DFT results

PET-OMat-S (machine-learned potential) gives Mo4As5P in Cm, No. 8 a bulk modulus of 123 GPa.